First-principles data

Crystal & System & Method & Remark & ΔE_seg of Si from the film centre (favourable if < 0) [eV per Si] \\
\hline
a free-standing (001) film of 6 cation layers cut from monoclinic (P21/c) HfO2 & 2×1 cell, bare, doped with 1 Si for Hf per 53 Å² cell, dopants in the second cation layer & one-shot HSE06 on r2SCAN+rVV10 orbitals and geometries & the same calculation in r2SCAN+rVV10 missed its lab check & -0.541 \\